Simulation summary

r²SCAN+rVV10 gives the etch step *TiCl + HCl(g) → *TiCl-Cl + H (on 1 O) (HCl splitting its H-Cl bond; once the site has reacted with 1 HCl) on bare TiO2 anatase (001) (1.28 nm² cell) (remark: not checked against measurements; a barrierless path may exist; a higher saddle may lie on the way; the saddle covers only a later part of the step; the surface is metastable, as it has a lower form) a barrier height measured from the adsorbed state of 0.37 eV, a relative energy of the transition state, with the separated reactants as zero of -0.01 eV and an overall barrier (largest rise from any state to a later one) of 0.37 eV.
DFT-r2SCAN predicts that interstitial H (charge +1) in amorphous InZnO_x (In/Zn = 2/1) (remark: not checked against measurements; a learned potential made the glass; without the cell's charged background, about 0.2 eV higher per unit of positive charge; with the core hole its sign may differ; some sites aren't minima in HSE06; some sites include a lasting rearrangement of the glass) has an O 1s core-level shift ΔE_B in the initial-state approximation, averaged over O within 4 Å of the defect excluding hydroxyl groups and referenced to those atoms without the defect (mean value for 32 sites) of 0.06 eV, an initial-state ΔE_B(O 1s) (mean for non-hydroxyl O within 4 Å of the defect, referenced to the same atoms in the defect-free cell, lowest of 32 sites) of -0.10 eV and a maximum over 32 defect sites of the mean initial-state O 1s core-level binding-energy shift of non-hydroxyl O atoms within 4 Å of the defect, relative to the same atoms without the defect of 0.16 eV.
DFT-HSE06 predicts that the Si–C complex (Si_Al–C_Al) in corundum (Al2O3) (in its lowest form at each charge) (remark: not checked against measurements) has a relaxation volume (charge state +1, electron reservoir at the VBM) of -4.1 Å^3 and a trace of the relaxation volume tensor for q = +1, E_F at the CBM of 4.1 Å^3.
HSE06 ΔSCF on r²SCAN geometries predicts that an O atom (of a hydroxyl; neighbours In at 2.18 Å (which has 4 O), In at 2.24 Å (6 O), Ga at 2.24 Å (5 O); H at 0.976 Å; 0.98 Å from the defect) at interstitial H (charge -1; as a hydroxyl; nearest metals In at 2.4 Å, Ga at 2.6 Å, In at 2.8 Å, Ga at 3.1 Å and Ga at 3.3 Å) in amorphous InGaO_x (In/Ga = 1/1) (remark: a learned potential made the glass; metals trap two of the electrons, and in HSE06 such forms are almost never as stable as charge +1; without the cell's charged background, about 0.2 eV higher per unit of positive charge) has an O 1s BE shift vs. mean O BE of the defect-free film of 1.32 eV.